{"compound": "Ni(CH2CHCH2)2* → Ni(CH2CHCH2)(CH2CHCH)* + H* over Ni-terminated δ-Ni2Si(100) (axes b < a < c) in the presence of 4.8 I per nm²", "system": "1.05 nm² cell", "method": "r2SCAN+rVV10//rev-vdW-DF2", "remark": "the same calculation in rev-vdW-DF2 missed its lab check on clean surfaces' barriers; it binds differently on the clean surface", "ΔEa,app (covered − clean), with gas-phase reference states [eV]": 2.15}
{"compound": "amorphous ternary oxide containing gallium and zinc in a mole ratio of 5 to 1", "system": "Ga atom (bonded to 4 O; to 5 O without the defect; 2.33 Å from the defect) at an O vacancy (charge +2; the missing O was bonded to 3 Ga; nearest metals Ga at 2.2 Å, Ga at 2.3 Å, Ga at 2.4 Å, Ga at 2.9 Å and Ga at 3.3 Å)", "method": "DFT-r2SCAN", "remark": "not checked against measurements; a learned potential made the glass; without the cell's charged background, about 0.2 eV higher per unit of positive charge; with the core hole its sign may differ", "initial-state ΔBE(Ga 1s) vs. the Ga mean in the defect-free film [eV]": 0.58, "initial-state chemical shift of the Ga 1s XPS binding energy from the same atom's defect-free value [eV]": 0.65}
{"compound": "H interstitial (H_i) near the interface, m-ZrO2(001) on a-SiO2", "system": "6.8 Å into the amorphous SiO2 from interface 2, bonded to 1 O at charge +1, bonded to 1 Si at charge -1", "method": "DFT-HSE06", "remark": "one site in one model; this method missed its lab check", "A_iso(1H) of the atom with the highest spin population, q = 0 [MHz]": 1459.3}
{"compound": "amorphous In-Ga-Zn-O (In:Ga:Zn = 2:1:3)", "system": "O atom (bonded to 2 In, 1 Ga and 1 Zn; 3.32 Å from the defect) at interstitial H (charge +1; as a hydroxyl; nearest metals In at 2.7 Å, In at 2.8 Å, Zn at 2.8 Å, Zn at 2.8 Å and Ga at 3.1 Å)", "method": "DFT-r2SCAN", "remark": "such values missed their lab check; a learned potential made the glass; includes a lasting rearrangement of the glass", "¹⁷O QCC (C_Q) [MHz]": -2.08, "quadrupolar asymmetry": 0.39}
{"compound": "Al(CH3CH(CH2)CH3)2Cp adsorbed on Al/Cu-terminated η2-CuAl(001) (axes b < c < a)", "method": "detailed balance with unit sticking on optB88-vdW//rev-vdW-DF2", "remark": "the same calculation in rev-vdW-DF2 missed its lab check on binding energies; an adsorbate's ring lies on the surface, and has nearly left its metal", "log₁₀ of the desorption rate coefficient in s⁻¹ at 200 °C": -0.2, "log₁₀ of the desorption rate coefficient in s⁻¹ at 300 °C": 3.5, "log₁₀ of the desorption rate coefficient in s⁻¹ at 400 °C": 6.0}
{"compound": "reaction MoCp(CO)2(NO)* + O* → Mo(cyclo[CCHCHCHCH])(CO)2(NO)* + OH* on Mo(110) precovered with 4.6 O per nm²", "system": "1.75 nm² cell", "method": "RPBE//rev-vdW-DF2", "remark": "the barrier may be too high, as the path starts above the reactants' lowest state", "activation barrier with respect to the separately adsorbed reactants [eV]": 3.03}
{"compound": "zinc-blende gallium arsenide", "system": "nitrogen-for-arsenic substitution complexed with an arsenic vacancy defect, net spin 0 μB at charge +1 and 1 μB at charge 0", "method": "DD-r2SCAN", "remark": "one charge is never the lowest (negative U)", "mass-weighted atomic displacement between the relaxed +1 and 0 charge states [amu^½ Å]": 4.77, "largest atomic displacement between the +1 and 0 charge states [Å]": 0.52}
{"compound": "tantalum trialuminide", "space_group": "I4/mmm", "system": "D022 structure, under a constant hydrostatic pressure of 4 GPa, in tension along [001], other stresses relaxed, stress and strain counted from the hydrostatic state", "method": "RPBE", "σ_true (tension, ε = 1%) [GPa]": 2.68, "σ_true (tension, ε = 2.5%) [GPa]": 6.51, "σ_true (tension, ε = 5%) [GPa]": 12.4, "σ_true (tension, ε = 7.5%) [GPa]": 17.5, "σ_true (tension, ε = 10%) [GPa]": 21.8, "σ_true (tension, ε = 12.5%) [GPa]": 25.3}
{"compound": "aqueous conversion of [Zn(C6H12NO4)(H2O)2]⁺ (distorted octahedral, singlet, ligand bound by 2 alcohol OH, 1 amine N and 1 carboxyl O, protonated at coordinated alcohol O ×2) to [Zn(C6H12NO4)(H2O)]⁺ (trigonal bipyramidal, singlet, ligand bound by 2 alcohol OH, 1 amine N and 1 carboxyl O, protonated at coordinated alcohol O ×2)", "system": "balanced by liquid water; ligand, in any protonation state: bicinate", "method": "PBE0-D3(BJ)/SMD//B3LYP-D4 with no outer waters", "remark": "not checked against measurements", "standard Gibbs energy difference (products − reactants) at 25 °C [kJ/mol]": 9.2}
{"compound": "4H-silicon carbide", "space_group": "P63mc", "system": "aluminum-for-silicon substitution complexed with a magnesium-for-silicon substitution, 4H polytype, charge -1, spin 1, on the hexagonal site of Si and the quasi-cubic site of Si, about Cs symmetry, nucleus: C with 2 Si at 1.82 to 1.83 Å, 1 Al at 1.96 Å and 1 Mg at 2.13 Å, with the most spin", "method": "r2SCAN on HSE06 geometries", "net spin within the atom's Voronoi cell [electrons]": 0.560}
{"compound": "the reaction SiH3Cl* → SiH2Cl* + H* on Si-terminated NbSi2(10-12) precovered with 13.7 Si per nm²", "system": "1.53 nm² cell", "method": "r2SCAN+rVV10//rev-vdW-DF2", "remark": "the same calculation in rev-vdW-DF2 missed its lab check on clean surfaces' barriers; the surface itself rearranges; the layer has a lower arrangement that the search missed", "activation energy of the reverse reaction from the separately adsorbed products [eV]": 1.58}
{"compound": "amorphous In-Ga-Zn-O (In:Ga:Zn = 5:1:3)", "system": "O atom (bonded to 1 In and 2 Zn; 4.00 Å from the defect) at interstitial H (charge +1; as a hydroxyl; nearest metals Ga at 2.5 Å, In at 2.6 Å, In at 2.6 Å, In at 2.9 Å and In at 3.1 Å)", "method": "HSE06 on r2SCAN geometries", "remark": "such values missed their lab check; a learned potential made the glass", "¹⁷O QCC (C_Q) [MHz]": 4.60}